Calculated properties

Crystal, Case, Theory, Remark, Result
polar orthorhombic (Pca21) ZrO2 with N on 3.12% of the anion sites and F on 3.12% of the anion sites, "stress-free, Zr32O60N2F2 cell, uniform polarization reversal through the tetragonal structure", r2SCAN+rVV10, not checked against measurements, "barrier height for polarization switching 45.5 meV per formula unit; relative energy of the reversed state (initial state = 0, dopants not redistributed) 4.7 meV per formula unit; Ps = ΔP/2 along the c axis 50.4 μC/cm²"
"AlN (wurtzite), Mg content 8.33% and Hf content 8.33% of cation sites", "(0001) film, εxx = εyy = 0%, single SQS cell (Al40Mg4Hf4N48), lowest unconstrained switching pathway found, 48 f.u. switched", LDA, not checked against measurements, barrier height for polarization switching 81.9 meV per formula unit
wurtzite ZnS with Cd on 4.17% of the cation sites, "stress-free, one quasi-random Zn46Cd2S48 cell, lowest unconstrained path found for polarization reversal in 48 formula units", LDA, not checked against measurements, barrier height for polarization switching 87.7 meV per formula unit
"AlN (wurtzite), Mg content 4.17% and Ge content 4.17% of cation sites", "zero stress, single Al44Mg2Ge2N48 SQS, homogeneous polarization switching via the nonpolar h-BN-like phase", r2SCAN+rVV10, not checked against measurements, "barrier height for polarization switching 233.7 meV per formula unit; relative energy of the reversed state (initial state = 0, dopants not redistributed) 1.4 meV per formula unit; Ps = ΔP/2 along the c axis 134.5 μC/cm²"
"Hf0.5Zr0.5O2:Sr (Pca2₁, 3.12% cation-site substitution, 1.56% of O sites vacant for charge balance)", "(001) thin film, in-plane biaxial strain -3%, one Zr16Hf15SrO63 quasirandom supercell, homogeneous ferroelectric switching with the path passing through the tetragonal polymorph", r2SCAN+rVV10, not checked against measurements, "barrier height for polarization switching 59.3 meV per formula unit; relative energy of the reversed state (initial state = 0, dopants not redistributed) 39.7 meV per formula unit; Ps = ΔP/2 along the c axis 56.1 μC/cm²"
ZrO2 in the polar orthorhombic Pca2_1 phase, "(011) thin film, 0% epitaxial strain, lowest unconstrained path found for ferroelectric switching of 32 f.u.", HSE06 on r2SCAN+rVV10 geometries, not checked against measurements, barrier height for polarization switching 42.0 meV per formula unit
Co-doped wurtzite ZnO with Co on 16.7% of cation sites, "zero stress, single Zn40Co8O48 SQS, homogeneous polarization switching via the nonpolar h-BN-like phase", PBEsol, "not checked against measurements; a structure has almost no gap, so the k-mesh may be too coarse; an electronic state is unsure", "barrier height for polarization switching 126.1 meV per formula unit; relative energy of the reversed state (initial state = 0, dopants not redistributed) -0.8 meV per formula unit"
polar orthorhombic (Pca21) Hf0.5Zr0.5O2 with Zn on 3.12% of the cation sites and compensating vacancies on 1.56% of the O sites, "(111) film at -2% biaxial strain, one quasi-random Zr16Hf15ZnO63 cell, uniform polarization reversal with the polar and spacer layers swapping roles", r2SCAN+rVV10, not checked against measurements, "barrier height for polarization switching 47.8 meV per formula unit; relative energy of the reversed state (initial state = 0, dopants not redistributed) 25.2 meV per formula unit; Ps = ΔP/2 along the c axis 53.9 μC/cm²; out-of-plane spontaneous polarization 32.2 μC/cm²"
"Al- and V-codoped o-ZrO2 (Pca2₁), Al at 3.12% and V at 3.12% of the cation sublattice", "stress-free, single Zr30AlVO64 special quasirandom structure, collective polarization reversal through the nonpolar tetragonal intermediate", r²SCAN, not checked against measurements, "barrier height for polarization switching 18.6 meV per formula unit; relative energy of the reversed state (initial state = 0, dopants not redistributed) 3.2 meV per formula unit; Ps = ΔP/2 along the c axis 43.1 μC/cm²"
polar orthorhombic (Pca21) HfO2 with uncompensated vacancies on 3.12% of the O sites, "(001) film at +2% biaxial strain, Hf32O62 cell, uniform polarization reversal with the polar and spacer layers swapping roles", r²SCAN, not checked against measurements, "barrier height for polarization switching 28.2 meV per formula unit; relative energy of the reversed state (initial state = 0, dopants not redistributed) 17.9 meV per formula unit; Ps = ΔP/2 along the c axis 44.5 μC/cm²"
"Hf0.25Zr0.75O2:Sc (Pca2₁, 6.25% cation-site substitution, 1.56% of O sites vacant for charge balance)", "σ = 0, Zr23Hf7Sc2O63 SQS (one configuration), lowest path found for P reversal of 32 f.u., no constraint on the path", r2SCAN+rVV10, not checked against measurements; its saddle is one of uniform reversal, barrier height for polarization switching 32.6 meV per formula unit
"polar orthorhombic (Pca21) ZrO2 with Al on 12.5% of the cation sites and compensating vacancies on 3.12% of the O sites, with the dopants clustered on neighbouring sites", "stress-free, Zr28Al4O62 cell, uniform polarization reversal with the polar and spacer layers swapping roles", PBEsol, not checked against measurements, "barrier height for polarization switching 34.9 meV per formula unit; relative energy of the reversed state (initial state = 0, dopants not redistributed) 27.9 meV per formula unit; Ps = ΔP/2 along the c axis 43.8 μC/cm²"
Fe-doped wurtzite AlN with Fe on 8.33% of cation sites, "σ = 0, Al44Fe4N48 SQS (one configuration), lowest path found for P reversal of 48 f.u., no constraint on the path", PBEsol, not checked against measurements, barrier height for polarization switching 89.4 meV per formula unit
"Hf0.5Zr0.5O2:Sr (Pca2₁, 6.25% cation-site substitution, 3.12% of O sites vacant for charge balance)", "(111) film, -2% biaxial strain, Hf15Zr15Sr2O62 SQS cell, homogeneous polarization switching via Pbcm with O crossing the cation planes", PBEsol, not checked against measurements, "barrier height for polarization switching 121.2 meV per formula unit; relative energy of the reversed state (initial state = 0, dopants not redistributed) 2.7 meV per formula unit; Ps = ΔP/2 along the c axis 63.0 μC/cm²"
wurtzite ZnO with Ce on 2.08% of the cation sites and compensating vacancies on 2.08% of the cation sites, "stress-free, one quasi-random Zn46CeO48 cell, uniform polarization reversal through the layered hexagonal structure", PBEsol, not checked against measurements, "barrier height for polarization switching 118.6 meV per formula unit; relative energy of the reversed state (initial state = 0, dopants not redistributed) -0.1 meV per formula unit; Ps = ΔP/2 along the c axis 88.9 μC/cm²"
polar orthorhombic (Pca21) ZrO2 with Ge on 6.25% of the cation sites and Ti on 6.25% of the cation sites, "stress-free, one quasi-random Zr28Ge2Ti2O64 cell, lowest unconstrained path found for polarization reversal in 32 formula units", r²SCAN, not checked against measurements; the polar phase is strongly distorted; the path passes a structure below both polar states, barrier height for polarization switching 0.4 meV per formula unit
polar orthorhombic (Pca21) ZrO2 with N on 1.56% of the anion sites and F on 1.56% of the anion sites, "stress-free, Zr32O62NF cell, uniform polarization reversal with oxygen crossing the cation planes, through Pbcm", LDA, not checked against measurements, "barrier height for polarization switching 131.7 meV per formula unit; relative energy of the reversed state (initial state = 0, dopants not redistributed) 2.9 meV per formula unit; Ps = ΔP/2 along the c axis 65.6 μC/cm²"
polar orthorhombic HfO2 with Ti substituting for 6.25% of the cations, "(001) film, εxx = εyy = +2%, single SQS cell (Hf30Ti2O64), lowest unconstrained switching pathway found, 32 f.u. switched", PBEsol, not checked against measurements; the path passes a structure below both polar states; its saddle is one of uniform reversal, barrier height for polarization switching 5.5 meV per formula unit
"Mg- and Nb-codoped o-HfO2 (Pca2₁), Mg at 6.25% and Nb at 12.5% of the cation sublattice", "σ = 0, Hf26Nb4Mg2O64 SQS (one configuration), lowest path found for P reversal of 32 f.u., no constraint on the path", HSE06 on r2SCAN+rVV10 geometries, not checked against measurements, barrier height for polarization switching 49.2 meV per formula unit
"Hf0.5Zr0.5O2:Lu (Pca2₁, 6.25% cation-site substitution, 1.56% of O sites vacant for charge balance)", "(111) film, -2% biaxial strain, Hf15Zr15Lu2O63 SQS cell, homogeneous polarization switching via Pbcm with O crossing the cation planes", r²SCAN, not checked against measurements, "barrier height for polarization switching 151.0 meV per formula unit; relative energy of the reversed state (initial state = 0, dopants not redistributed) 9.5 meV per formula unit; Ps = ΔP/2 along the c axis 66.6 μC/cm²"
"nitrogen-doped polar orthorhombic HfO2 (space group Pca2_1), N on 3.12% of anion sites, compensating V_O on 1.56% of O sites", "biaxially strained (+2%) (111) film, Hf32O61N2 cell, single-domain reversal with O anions crossing the cation planes, through the Pbcm structure", PBEsol, not checked against measurements, "barrier height for polarization switching 181.0 meV per formula unit; relative energy of the reversed state (initial state = 0, dopants not redistributed) 15.3 meV per formula unit; Ps = ΔP/2 along the c axis 70.3 μC/cm²"
wurtzite GaN with Ca on 16.7% of the cation sites and Hf on 16.7% of the cation sites, "(0001) film at -2% biaxial strain, one quasi-random Ga32Ca8Hf8N48 cell, lowest unconstrained path found for polarization reversal in 48 formula units", HSE06 on r2SCAN+rVV10 geometries, not checked against measurements, barrier height for polarization switching 68.1 meV per formula unit
"La- and Ta-codoped o-Hf0.5Zr0.5O2 (Pca2₁), La at 6.25% and Ta at 6.25% of the cation sublattice", "(001) film, +2% biaxial strain, Hf14Zr14La2Ta2O64 SQS cell, homogeneous polarization switching via Pbcm with O crossing the cation planes", r²SCAN, not checked against measurements, "barrier height for polarization switching 172.8 meV per formula unit; relative energy of the reversed state (initial state = 0, dopants not redistributed) 1.0 meV per formula unit; Ps = ΔP/2 along the c axis 76.4 μC/cm²"
polar orthorhombic ZrO2 with Ce substituting for 6.25% of the cations, "(111) film, +1% biaxial strain, Zr30Ce2O64 SQS cell, homogeneous polarization switching via Pbcm with O crossing the cation planes", PBEsol, not checked against measurements, "barrier height for polarization switching 143.1 meV per formula unit; relative energy of the reversed state (initial state = 0, dopants not redistributed) -2.7 meV per formula unit; Ps = ΔP/2 along the c axis 69.8 μC/cm²"